Si8CGe7 (No. 6), point defect Ga_Si (site 4 of 8), dopant: Ga, 12.5%; DFT-HSE06; density of states within about 0.4 eV of the Fermi level: 0.109 states/eV per atom
MoTiC (No. 160); TM; density of states within about 0.4 eV of the Fermi level: 0.729 states/eV per atom
Ga3CuNiIr (No. 99); v2-sregTM; density of states within about 0.4 eV of the Fermi level: 0.315 states/eV per atom
Ir3Ru (No. 12), neutral point defect V_Ru, 32-atom supercell; DFT-HSE06; density of states within about 0.4 eV of the Fermi level: 0.706 states/eV per atom
Ni5PtFe2 (No. 55); EV93; density of states within about 0.4 eV of the Fermi level: 0.814 states/eV per atom; spin polarisation near the Fermi level: -63.19 %; largest spin moment on one atom: 3.019 μB
Cu2SeS (P21); DFT-HSE06; density of states within about 0.4 eV of the Fermi level: 0.064 states/eV per atom
Pd6YCa (No. 187), neutral point defect Y_i, 24-atom supercell; DFT-HSE06; density of states within about 0.4 eV of the Fermi level: 0.241 states/eV per atom
SnAuNi2 (No. 139), point defect Pb_Sn, 1 out of 8; DFT-HSE06 (remark: doubtful); density of states within about 0.4 eV of the Fermi level: 0.333 states/eV per atom
PtPd3In4 (R-3m), neutral H interstitial, 32-atom cell; HSEsol; density of states within about 0.4 eV of the Fermi level: 0.270 states/eV per atom
AlTi8C4 (No. 87); DFT-PBEsol; density of states within about 0.4 eV of the Fermi level: 0.611 states/eV per atom
Al2In2N3Sb (No. 6); DFT-PBEsol; density of states within about 0.4 eV of the Fermi level: 0.159 states/eV per atom
Ga5PtU (No. 123), point defect Al_Ga (12-fold site), dopant: Al, 20%; DFT-HSE06 (remark: not the ground state); density of states within about 0.4 eV of the Fermi level: 0.314 states/eV per atom; spin polarisation near the Fermi level: -5.76 %; net spin moment of the cell: 1.995 μB; largest spin moment on one atom: 1.890 μB
ordered Hf0.375Zr0.625N (No. 2), neutral point defect V_Zr (site 2 of 3), 32-atom supercell; DFT-HSE06; density of states within about 0.4 eV of the Fermi level: 0.233 states/eV per atom
BaTiPN (P4/nmm); DFT (LDA); density of states within about 0.4 eV of the Fermi level: 0.177 states/eV per atom
Ta8Nb5 (P-1), neutral Nb-on-Ta antisite (site 4 of 4), 26-atom cell; r2SCAN+D3(BJ); density of states within about 0.4 eV of the Fermi level: 1.259 states/eV per atom
NbS3-I (P-1), Bi substituting for Nb (site 1 of 2), 1 in 8; rVV10; density of states within about 0.4 eV of the Fermi level: 0.174 states/eV per atom
Sn5Te7 (No. 164), point defect P_Te (site 1 of 4), 1 out of 21; rev-vdW-DF2; density of states within about 0.4 eV of the Fermi level: 0.491 states/eV per atom
ordered Hf2Se0.5S0.5 (No. 187), point defect Cl_S, 1 out of 4; r2SCAN+SOC; density of states within about 0.4 eV of the Fermi level: 0.520 states/eV per atom
1T-TiTe2 (P-3m1), Ge substituting for Te, 1 in 18; rVV10; density of states within about 0.4 eV of the Fermi level: 0.563 states/eV per atom
BiAuSr (No. 216); DFT-PBEsol; density of states within about 0.4 eV of the Fermi level: 0.148 states/eV per atom
OsHfP (No. 157), neutral point defect V_P (next to 3 Hf and 6 Os), 27-atom supercell; DFT-r2SCAN; density of states within about 0.4 eV of the Fermi level: 0.332 states/eV per atom
Fe6ZrP4 (No. 187); DFT (LDA); density of states within about 0.4 eV of the Fermi level: 0.768 states/eV per atom
HfTaSe2Te2 (P2/m), Bi substituting for Hf, 1 in 4; BEEF-vdW; density of states within about 0.4 eV of the Fermi level: 0.419 states/eV per atom
Zr6CO (No. 155); optB88-vdW; density of states within about 0.4 eV of the Fermi level: 0.816 states/eV per atom
PbZr2O2 (No. 139), point defect Hf_Zr, dopant: Hf, 25%; MS0; density of states within about 0.4 eV of the Fermi level: 0.411 states/eV per atom
Au4In5Sn3 (I-42m); DFT-PBEsol; density of states within about 0.4 eV of the Fermi level: 0.333 states/eV per atom
CrPt4 (C2/m), neutral Pt vacancy (site 2 of 2), 30-atom cell; DFT-PBEsol; density of states within about 0.4 eV of the Fermi level: 1.173 states/eV per atom; net spin moment of the cell: 0.019 μB; largest spin moment on one atom: 2.363 μB
ordered Mg7In0.5Ga0.5 (No. 123); DFT-PBEsol (remark: doubtful); density of states within about 0.4 eV of the Fermi level: 0.386 states/eV per atom
WMo5Al2 (P-4m2), Mn substituting for W, 1 in 4; DFT (LDA); density of states within about 0.4 eV of the Fermi level: 0.483 states/eV per atom
ordered WSnS3.5Se0.5 (No. 8); DFT-PBEsol; density of states within about 0.4 eV of the Fermi level: 0.380 states/eV per atom
Al12Mo2NbTi (No. 139); DFT-r2SCAN; density of states within about 0.4 eV of the Fermi level: 0.334 states/eV per atom
Zn8Hf (No. 139), neutral point defect H_i, 27-atom supercell; DFT-HSE06; density of states within about 0.4 eV of the Fermi level: 0.282 states/eV per atom